At the DFT (PBEsol) level, V3S4 (C2/m) shows a density of states within about 0.2 eV of the Fermi level of 0.524 states/eV per atom, a spin polarisation near the Fermi level of 6.71 % and a largest spin moment on one atom of 1.434 μB. According to DFT-LDA, alpha-Sn (-1.5% (001) biaxial strain) has a density of states within about 0.2 eV of the Fermi level of 0.050 states/eV per atom, an energy relative to the unstrained cell of 3.195 meV/atom and a mean in-plane stress, positive in tension of -1.043 GPa. According to DFT (PBEsol), InBi (R-3m) has a density of states within about 0.2 eV of the Fermi level of 0.563 states/eV per atom and an energy relative to the P4/nmm structure of 67.52 meV/atom. At the DFT (PBE) level, Pt3Ni3Al2 (Pmmm) (+2.4% biaxial strain in the (001) plane, other dimensions held) shows a density of states within about 0.2 eV of the Fermi level of 0.760 states/eV per atom, a spin polarisation near the Fermi level of -42.09 %, a largest spin moment on one atom of 0.439 μB, an energy relative to the unstrained cell of 18.73 meV/atom and a mean in-plane stress, positive in tension of 9.086 GPa. According to r2SCAN+D3(BJ), AuO2F6 (P-1) (-1% [100] uniaxial strain) (remark: doubtful: the average over energy may be far from the value at the Fermi level itself, and can even change the other way) has a density of states within about 0.2 eV of the Fermi level of 0.695 states/eV per atom. At the DFT (r2SCAN) level, Fe5PtNi4 (P4/mmm) shows a density of states within about 0.2 eV of the Fermi level of 0.654 states/eV per atom, a spin polarisation near the Fermi level of -55.18 % and a largest spin moment on one atom of 3.050 μB. At the AM05 level, CaCdGe (P-62m) (remark: doubtful) shows a density of states within about 0.2 eV of the Fermi level of 0.099 states/eV per atom. According to DFT (PBEsol), YScGa2N4 (P4/mmm) (remark: doubtful) has a density of states within about 0.2 eV of the Fermi level of 0.061 states/eV per atom. According to LAK, CoPd (P-6m2) (same cell size and shape as CoAg) has a density of states within about 0.2 eV of the Fermi level of 1.027 states/eV per atom, a mean Fermi velocity of 3.334 10⁵ m/s, a spin polarisation near the Fermi level of -76.10 % and a largest spin moment on one atom of 2.179 μB. When unstrained CoPd (phase not stated) is measured, the ordered moment is 2 μB (for Co, neutron diffraction). At the DFT-LDA level, CoAg2Cu (Pmm2) (at 3 GPa) shows a density of states within about 0.2 eV of the Fermi level of 0.931 states/eV per atom, a spin polarisation near the Fermi level of -69.34 % and a largest spin moment on one atom of 1.641 μB. According to DFT (PBE), fluorite-type CoSi2 (+0.5% [111] uniaxial strain) has a density of states within about 0.2 eV of the Fermi level of 0.350 states/eV per atom, a mean Fermi velocity of 7.380 10⁵ m/s, an energy relative to the unstrained cell of 0.244 meV/atom and a uniaxial stress, positive in tension of 1.169 GPa. According to DFT-LDA, Ru has a density of states within about 0.2 eV of the Fermi level of 0.778 states/eV per atom and a mean Fermi velocity of 6.707 10⁵ m/s. According to DFT (PBE), In3GaNSb3 (Pmm2) has a density of states within about 0.2 eV of the Fermi level of 0.198 states/eV per atom. According to PBEsol+D3, Mg2CuPAs (P3m1) has a density of states within about 0.2 eV of the Fermi level of 0.340 states/eV per atom. According to vdW-DF-cx, ordered Sn0.5Ge2.5Pb2 (Imm2) has a density of states within about 0.2 eV of the Fermi level of 0.135 states/eV per atom. According to DFT (r2SCAN), FeB-type HfSi (-2% [100] uniaxial strain) has a density of states within about 0.2 eV of the Fermi level of 0.208 states/eV per atom, an energy relative to the unstrained cell of 4.339 meV/atom and a uniaxial stress, positive in tension of -4.055 GPa. According to PW91, SnTiC2 (R-3m) (-2.4% (0001) biaxial strain) has a density of states within about 0.2 eV of the Fermi level of 0.223 states/eV per atom and a mean Fermi velocity of 5.228 10⁵ m/s. According to DFT (PBE), delta-HfN has a density of states within about 0.2 eV of the Fermi level of 0.313 states/eV per atom and a mean Fermi velocity of 10.60 10⁵ m/s. According to DFT (PBEsol), Zr2CS MAX phase (P63/mmc) (+1.2% biaxial strain in the (11-20) plane) has a density of states within about 0.2 eV of the Fermi level of 0.197 states/eV per atom, an energy relative to the unstrained cell of 4.852 meV/atom and a mean in-plane stress, positive in tension of 4.346 GPa. At the DFT (PBE) level, Ni2InGe (Fm-3m) shows a density of states within about 0.2 eV of the Fermi level of 0.415 states/eV per atom and a mean Fermi velocity of 5.811 10⁵ m/s. At the SCAN level, Ni4AuCuSn2 (Amm2) (+1% [100] uniaxial strain) shows a density of states within about 0.2 eV of the Fermi level of 0.561 states/eV per atom. At the rSCAN level, NbW (P4/mmm) (same cell size and shape as NbRu) shows a density of states within about 0.2 eV of the Fermi level of 0.523 states/eV per atom and a mean Fermi velocity of 9.271 10⁵ m/s. According to DFT-LDA, ordered Sn0.25Ge0.75 (P3m1) has a density of states within about 0.2 eV of the Fermi level of 0.181 states/eV per atom. According to DFT (PBE), VMoSTe3 (P3m1) (on the lattice of WMoSTe3) (remark: doubtful) has a density of states within about 0.2 eV of the Fermi level of 0.152 states/eV per atom and a spin polarisation near the Fermi level of -36.99 %.